Simulation summary

When a neutral F vacancy in VF3 [Pm-3m] (32-atom cell, F-rich) is calculated with r²SCAN (remark: doubtful), the E_f is 4.80 eV.

When the neutral Vac_Se defect (next to 1 Hg and 3 Zn) in Hg2Zn5Se2Te5 [P1] (28-atom cell, from the pure elements) is calculated with GGA-PBEsol (remark: doubtful: a label or description may not fit the structure that was computed), the E_f is 1.96 eV.

When the neutral Cu_Ge defect in YCu6Ge2 [P4/mmm] (36-atom cell, from the pure elements) is calculated with r²SCAN (remark: doubtful), the E_f is 0.63 eV.

When a neutral Pd-on-Sc antisite in ScPdP [Pnma] (24-atom cell, from the pure elements) is calculated with GGA-PBEsol, the E_f is 3.20 eV.

We ran SCAN on the neutral Pt_Pd defect in PtPdAl [Pnma] (24-atom cell, from the pure elements) (remark: doubtful: it includes the strain energy of another functional's geometry) and found that its E_f is -0.11 eV.

We ran HSE on a neutral Ge-on-Si antisite (site 1 of 3) in GeSi5 [P2/c] (48-atom cell, Ge-rich) (remark: doubtful: it includes the strain energy of another functional's geometry) and found that its E_f is 0.04 eV.

We ran HSE on the neutral Co_P defect in cobalt phosphoselenide [P213] (48-atom cell, from the pure elements) (remark: doubtful: it includes the strain energy of another functional's geometry) and found that its E_f is 3.48 eV.

We ran HSE on the neutral Vac_Cs defect in Cs2Ag2HfSe4 [C222] (36-atom cell, from the pure elements) (remark: doubtful: it includes the strain energy of another functional's geometry) and found that its E_f is 3.42 eV.